Computed values

crystal  symmetry  case  functional  remark  result
HfZrO4  Pc, #7  H-Y pair (H_i–Y_Hf), polar orthorhombic phase, Hf and Zr in alternate (001) planes, charge +1, spin 1/2, about C1 symmetry, nucleus: O with 2 Zr at 2.06 to 2.36 Å, 1 Hf at 2.16 Å and 1 O at 2.34 Å, 2.34 Å from the atom with the most spin  HSE06  -  a_iso(¹⁷O) -43.4 MHz; anisotropic ¹⁷O hyperfine coupling constant b (A∥ = a + 2b) -54.2 MHz; ¹⁷O NQCC -5.35 MHz; ηQ 0.36; spin density integrated over the atom's Voronoi cell 0.334 electrons; s-projected spin magnetization within the atom's PAW sphere 0.008 electrons
quartz (SiO2)  P3221, #154  Na-Zr pair (Na_i–Zr_Si), charge 0, spin 1/2, about C1 symmetry, nucleus: O with 2 Si at 1.62 to 1.63 Å, 3.32 Å from the atom with the most spin  PBEsol on HSE06 geometries  this charge is never the stable one  a_iso(¹⁷O) -19.5 MHz; anisotropic ¹⁷O hyperfine coupling constant b (A∥ = a + 2b) -1.31 MHz; ¹⁷O NQCC -5.13 MHz; spin density integrated over the atom's Voronoi cell 0.026 electrons
monoclinic Ga2O3  -  Zr-Zn pair (Zr_Ga–Zn_Ga), charge +1, spin 1/2, on the Ga site with 4 O at a mean 1.84 Å and the Ga site with 6 O at a mean 2.00 Å, about C1 symmetry, nucleus: O with 3 Ga at 1.87 to 2.03 Å, 2.38 Å from the atom with the most spin  DD-PBE0 on HSE06 geometries  -  a_iso(¹⁷O) -56.1 MHz; anisotropic ¹⁷O hyperfine coupling constant b (A∥ = a + 2b) -41.7 MHz; ¹⁷O NQCC 1.02 MHz; spin density integrated over the atom's Voronoi cell 0.246 electrons
monoclinic HfO2  P21/c, #14  H-Sc pair (H_i–Sc_Hf), charge +1, spin 1/2, about C1 symmetry, nucleus: O with 3 Hf at 2.05 to 2.13 Å, 2.72 Å from the atom with the most spin  r2SCAN on HSE06 geometries  in a test radical the isotropic part was over 25% off the all-electron value  a_iso(¹⁷O) -8.72 MHz; anisotropic ¹⁷O hyperfine coupling constant b (A∥ = a + 2b) -10.3 MHz
monoclinic ZrO2  P21/c, #14  Y-Ta pair (Y_Zr–Ta_Zr), charge +1, spin 1/2, about C1 symmetry, nucleus: O with 3 Zr at 2.06 to 2.16 Å, 2.69 Å from the atom with the most spin  r2SCAN on HSE06 geometries  in a test radical the isotropic part was over 25% off the all-electron value  a_iso(¹⁷O) -5.52 MHz; anisotropic ¹⁷O hyperfine coupling constant b (A∥ = a + 2b) -7.53 MHz
rocksalt MgO  -  Sc at the Mg position, charge 0, spin 1/2, about D4h symmetry, nucleus: O with 6 Mg at 2.09 to 2.11 Å, 4.71 Å from the atom with the most spin, mean of 8 alike  HSE06  -  a_iso(¹⁷O) -1.06 MHz; anisotropic ¹⁷O hyperfine coupling constant b (A∥ = a + 2b) -0.16 MHz; ¹⁷O NQCC 0.19 MHz; ηQ 0.04; spin density integrated over the atom's Voronoi cell 0.001 electrons
alpha-quartz GeO2  -  F-Al pair (F_O–Al_Ge), charge +1, spin 1/2, about C1 symmetry, nucleus: O with 1 Al at 1.69 Å and 1 Ge at 1.73 Å, 2.76 Å from the atom with the most spin  r2SCAN on HSE06 geometries  HSE06, which gave the structure, may spread the hole too far; in a test radical the isotropic part was over 25% off the all-electron value  a_iso(¹⁷O) -16.5 MHz; anisotropic ¹⁷O hyperfine coupling constant b (A∥ = a + 2b) -21.4 MHz
sapphire (Al2O3)  -  Y-C pair (Y_Al–C_O), charge +1, spin 1/2, about C1 symmetry, nucleus: O with 3 Al at 1.83 to 2.12 Å and 1 Y at 2.22 Å, 2.57 Å from the atom with the most spin  PBEsol on HSE06 geometries  a lower, rearranged state exists  a_iso(¹⁷O) -13.1 MHz; anisotropic ¹⁷O hyperfine coupling constant b (A∥ = a + 2b) -7.99 MHz; ¹⁷O NQCC 2.57 MHz; spin density integrated over the atom's Voronoi cell 0.052 electrons
ZrSiO4  I41/amd  Al on Si's site next to Al on Si's site, charge -1, spin 1/2, about Cs symmetry, nucleus: O with 1 Si at 1.63 Å and 2 Zr at 2.13 to 2.32 Å, 2.79 Å from the atom with the most spin, mean of 2 alike  DD-PBE0 on HSE06 geometries  this charge is never the stable one  a_iso(¹⁷O) -4.97 MHz; anisotropic ¹⁷O hyperfine coupling constant b (A∥ = a + 2b) -5.18 MHz; spin density integrated over the atom's Voronoi cell 0.027 electrons
rutile TiO2  P42/mnm, #136  Ni at the Ti position, charge +1, spin 1/2, about C1 symmetry, nucleus: O with 3 Ti at 1.89 to 2.05 Å, 2.78 Å from the atom with the most spin, mean of 2 alike  r2SCAN on HSE06 geometries  this charge is never the stable one; the ground state is unsure; in a test radical the isotropic part was over 25% off the all-electron value  a_iso(¹⁷O) -5.55 MHz; anisotropic ¹⁷O hyperfine coupling constant b (A∥ = a + 2b) -5.07 MHz
tetragonal SrTiO3  -  vanadium at the Ti position, charge 0, spin 1/2, about C1 symmetry, nucleus: O with 2 Ti at 1.90 to 2.00 Å and 2 Sr at 2.69 to 2.72 Å, 4.29 Å from the atom with the most spin, mean of 2 alike  r2SCAN on HSE06 geometries  some of the distortion may be the host's own; in a test radical the isotropic part was over 25% off the all-electron value  a_iso(¹⁷O) -0.35 MHz; anisotropic ¹⁷O hyperfine coupling constant b (A∥ = a + 2b) -0.58 MHz
wurtzite ZnO  P63mc  Cu on Zn's site next to Ga on Zn's site, charge +1, spin 1/2, about C1 symmetry, nucleus: O with 1 Cu at 1.91 Å and 3 Zn at 1.98 to 1.99 Å, 1.91 Å from the atom with the most spin  HSE06  -  a_iso(¹⁷O) -39.8 MHz; anisotropic ¹⁷O hyperfine coupling constant b (A∥ = a + 2b) -16.2 MHz; ¹⁷O NQCC -1.78 MHz; ηQ 0.02; spin density integrated over the atom's Voronoi cell 0.091 electrons; s-projected spin magnetization within the atom's PAW sphere 0.005 electrons